* HfO2 (Pca21), interstitial Mo: G₀W₀@r²SCAN + r²SCAN relaxation energies (remark: a lower state may be missing; less sure for a partly filled d or f shell; an unsure finite-size correction; the host's gap may be too narrow; not converged with the cell's size; not checked against measurements) (+6/+5) thermodynamic transition level above the valence band edge 0.96 eV
* diamond (C), interstitial lithium: r²SCAN with HSE06 band edges (remark: the carriers may be the host's own; a lower state may be missing; the host's gap may be too narrow) (+1/0) thermodynamic transition level above the valence band edge 4.59 eV, (+1/0) thermodynamic transition level below the conduction band edge 0.71 eV
* HfZrO4 (Cmmm), B on O's site, on the 4j site with 2 Hf + 1 Zr neighbours at a mean 2.10 Å: r²SCAN with HSE06 band edges (remark: the host's gap may be too narrow) (+3/-3) thermodynamic transition level above the valence band edge 4.02 eV, (+3/-3) thermodynamic transition level below the conduction band edge 1.28 eV
* ZnTe (F$\bar{4}$3m, No. 216), substitutional rhenium impurity at the zinc site: DD-RSH-CAM (remark: spin-orbit coupling matters here, and is left out; less sure for a partly filled d or f shell) (+1/0) thermodynamic transition level above the valence band edge 0.83 eV, (+1/0) thermodynamic transition level below the conduction band edge 1.97 eV
* polar orthorhombic ZrO$_2$, substitutional ruthenium impurity at the zirconium site: DD-RSH-CAM (remark: less sure for a partly filled d or f shell) (-2/-4) thermodynamic transition level above the valence band edge 5.26 eV, (-2/-4) thermodynamic transition level below the conduction band edge 1.21 eV
* β-Si$_3$N$_4$, interstitial hydrogen, net spin 1 μB at charge 0 and 0 μB at charge -1, in a metastable form at charge 0: HSE06 (remark: one charge is never the lowest (negative U)) (0/-1) thermodynamic transition level above the valence band edge 1.94 eV, (0/-1) thermodynamic transition level below the conduction band edge 3.83 eV
* 4H-SiC, substitutional gold impurity at the silicon site, on the 2b site with 4 C neighbours at a mean 1.89 Å: r²SCAN with HSE06 band edges (remark: spin-orbit coupling matters here, and is left out; less sure for a partly filled d or f shell; the host's gap may be too narrow) (+2/+1) thermodynamic transition level above the valence band edge 0.32 eV, (+2/+1) thermodynamic transition level below the conduction band edge 2.82 eV, (+1/0) thermodynamic transition level above the valence band edge 0.76 eV, (+1/0) thermodynamic transition level below the conduction band edge 2.38 eV, (0/-1) thermodynamic transition level above the valence band edge 1.75 eV, (0/-1) thermodynamic transition level below the conduction band edge 1.39 eV
* O_i in a-Ga-Zn-O (Ga:Zn = 5:1), at a site where it rests at charge 0 as a peroxide ion, with O bonded to Ga at 1.94 Å, Ga at 2.27 Å, and O bonded to Ga at 1.92 Å, Zn at 2.25 Å, Ga at 2.32 Å: HSE06 (remark: a learned potential made the glass; not checked against measurements, and a related check on crystals missed; one site in one model) (0/-2) thermodynamic transition level above the valence band edge 1.52 eV
* 3R-MoS2 (R3m), Sb on S's site, on the 3a site with 3 Mo neighbours at a mean 2.40 Å: r²SCAN+rVV10 with HSE06 band edges + a hydrogenic model with r²SCAN's band mass (remark: this method missed its lab check) (0/-1) thermodynamic transition level above the valence band edge 0.08 eV, (0/-1) thermodynamic transition level below the conduction band edge 1.34 eV
* AlSb (F$\bar{4}$3m, No. 216), substitutional phosphorus impurity at the aluminum site: HSE06 (remark: spin-orbit coupling matters here, and is left out) (+2/+1) thermodynamic transition level above the valence band edge 0.33 eV, (+2/+1) thermodynamic transition level below the conduction band edge 1.43 eV, (+1/0) thermodynamic transition level above the valence band edge 0.73 eV, (+1/0) thermodynamic transition level below the conduction band edge 1.03 eV, (0/-1) thermodynamic transition level above the valence band edge 1.60 eV, (0/-1) thermodynamic transition level below the conduction band edge 0.16 eV
* Si_S in free-standing monolayer 1T-HfS$_2$: HSE06 (remark: such values missed their lab check) (0/-1) thermodynamic transition level above the valence band edge 1.77 eV, (0/-1) thermodynamic transition level below the conduction band edge 0.42 eV, position of the 0/-1 defect transition level relative to E$_{vac}$ -5.29 eV, (+2/0) thermodynamic transition level above the valence band edge 1.53 eV, (+2/0) thermodynamic transition level below the conduction band edge 0.66 eV, position of the +2/0 defect transition level relative to E$_{vac}$ -5.53 eV
* substitutional N on the O site in amorphous Ga-Zn-O (Ga:Zn = 2:1), at an O site originally bonded to Ga at 1.84 Å, Ga at 1.88 Å, Zn at 1.96 Å: r2SCAN (remark: a learned potential made the glass; not checked against measurements, and a related check on crystals missed; one site in one model) (+1/-1) thermodynamic transition level above the valence band edge 0.25 eV
* N-for-S substitution in suspended single-layer SnS with puckered (phosphorene-like) structure: dielectric-dependent range-separated hybrid r²SCAN (remark: such values missed their lab check) (+1/0) thermodynamic transition level above the valence band edge 0.72 eV, (+1/0) thermodynamic transition level below the conduction band edge 2.36 eV, position of the +1/0 defect transition level relative to E$_{vac}$ -4.95 eV, (0/-1) thermodynamic transition level above the valence band edge 1.18 eV, (0/-1) thermodynamic transition level below the conduction band edge 1.91 eV, position of the 0/-1 defect transition level relative to E$_{vac}$ -4.50 eV
* phosphorus ad-atom on a single freestanding sheet of 2H-phase WS$_2$: r²SCAN+rVV10+SOC (remark: the same atoms are lower as another defect; such values missed their lab check) (+1/0) thermodynamic transition level above the valence band edge 0.02 eV, (+1/0) thermodynamic transition level below the conduction band edge 1.69 eV, position of the +1/0 defect transition level relative to E$_{vac}$ -5.70 eV, (0/-1) thermodynamic transition level above the valence band edge 1.52 eV, (0/-1) thermodynamic transition level below the conduction band edge 0.19 eV, position of the 0/-1 defect transition level relative to E$_{vac}$ -4.20 eV
* Al atom inserted into amorphous TeO$_2$, mean over cells' lowest sites: r2SCAN (remark: not checked against measurements; a learned potential made the glass; a charge between them is left out, as it didn't stay on the guest) (+3/+1) thermodynamic transition level above the valence band edge 1.75 eV
* an extra Al atom in amorphous HfO2, mean over cells' lowest sites: PBEsol on r²SCAN geometries (remark: not checked against measurements; a learned potential made the glass; charge or spin leaves the guest in some cells; a charge between them is left out, as it didn't stay on the guest) (+3/+1) thermodynamic transition level above the valence band edge 3.02 eV
* vacant Se site in free-standing monolayer 1T-HfSe$_2$: r²SCAN+rVV10+SOC (remark: a shallow level, mostly set by the cell's size; depends on the cell's size; such values missed their lab check) (+2/+1) thermodynamic transition level above the valence band edge 0.30 eV, (+2/+1) thermodynamic transition level below the conduction band edge 0.49 eV, position of the +2/+1 defect transition level relative to E$_{vac}$ -5.42 eV, (+1/0) thermodynamic transition level above the valence band edge 0.60 eV, (+1/0) thermodynamic transition level below the conduction band edge 0.19 eV, position of the +1/0 defect transition level relative to E$_{vac}$ -5.12 eV
* substitutional Ta at the W site in a freestanding 2H-WSe$_2$ monolayer under a tensile biaxial strain of 2%: HSE06 (remark: such values missed their lab check) (0/-1) thermodynamic transition level above the valence band edge 0.55 eV, (0/-1) thermodynamic transition level below the conduction band edge 1.24 eV, position of the 0/-1 defect transition level relative to E$_{vac}$ -5.01 eV
* ZnGaInO$_4$ (P2/m, No. 10), indium monovacancy, with its cations ordered, on the In site with 6 O neighbours at a mean 2.19 Å, net spin 2 μB at charge -1 and 1 μB at charge -2: DD-r²SCAN (remark: one charge is never the lowest (negative U)) (-1/-2) thermodynamic transition level above the valence band edge 1.98 eV, (-1/-2) thermodynamic transition level below the conduction band edge 2.11 eV
* bixbyite Sc$_2$O$_3$, substitutional sulfur impurity at the oxygen site: G₀W₀@r²SCAN + r²SCAN relaxation energies (remark: an unsure finite-size correction; the host's gap may be too narrow; not converged with the cell's size; not checked against measurements) (+6/+4) thermodynamic transition level above the valence band edge 0.94 eV
* wurtzite AlN, complex of a substitutional beryllium impurity at the aluminum site and an aluminum monovacancy, net spin 0 μB at charge 0 and 1 μB at charge -1: r2SCAN (remark: the spin is unsure; may be a broken-symmetry spin state; this method missed its lab check) (0/-1) thermodynamic transition level above the valence band edge 0.90 eV, (0/-1) thermodynamic transition level below the conduction band edge 4.01 eV
* tin vacancy in free-standing single-layer SnO: rev-vdW-DF2 (remark: such values missed their lab check) (+1/0) thermodynamic transition level above the valence band edge 0.04 eV, (+1/0) thermodynamic transition level below the conduction band edge 3.01 eV, position of the +1/0 defect transition level relative to E$_{vac}$ -5.54 eV, (0/-1) thermodynamic transition level above the valence band edge 0.81 eV, (0/-1) thermodynamic transition level below the conduction band edge 2.24 eV, position of the 0/-1 defect transition level relative to E$_{vac}$ -4.77 eV
* alpha-Ga$_2$O$_3$ (R$\bar{3}$c, No. 167), substitutional boron impurity at the gallium site: DD-RSH-CAM (remark: the carriers may be the host's own; a charge may not be stable; the host's gap may be too wide) (+4/+3) thermodynamic transition level above the valence band edge 1.49 eV, (+4/+3) thermodynamic transition level below the conduction band edge 4.41 eV
* alpha-Al$_2$O$_3$, aluminum self-interstitial, in its lowest form at each charge: r2SCAN (remark: not checked against measurements) (+3/+1) thermodynamic transition level above the valence band edge 5.81 eV, pressure dependence of the (+3/+1) level above E$_V$, d(E$_T$ − E$_V$)/dP 26 meV/GPa, pressure coefficient of the (+3/+1) transition level relative to the conduction band, as depth below the CBM 24 meV/GPa